{"compound": "(110) monoclinic Ag4SbSe4 surface", "space_group": "C2/m, No. 12", "system": "11.0 Å film", "method": "HSE", "remark": "doubtful: it includes the strain energy of another functional's geometry", "surface energy [J/m2]": 0.07}
{"compound": "(100) tetragonal In2CuPSe2 surface", "space_group": "I-4m2, No. 119", "system": "8.2 Å film", "method": "GGA-PBEsol", "surface energy [J/m2]": 0.52}
{"compound": "(110) tetragonal Ru4Nb3Ta surface", "space_group": "P4/mmm, No. 123", "system": "4.3 Å film", "method": "r²SCAN", "surface energy [J/m2]": 2.40}
{"compound": "RhGe4", "space_group": "P3121", "system": "(10-10) surface, 8.9 Å film", "method": "HISS", "remark": "doubtful: it includes the strain energy of another functional's geometry", "surface energy [J/m2]": 1.13}